Calculated properties

| compound | space group | system | theory | electronic density of states near the Fermi level (within about 0.2 eV) [states/eV per atom] | mean carrier speed at the Fermi energy [10⁵ m/s] |
|---|---|---|---|---|---|
| Nb2MnIn | P4/mmm | -1.5% biaxial strain in the (001) plane | revTPSS | 0.734 | 3.622 |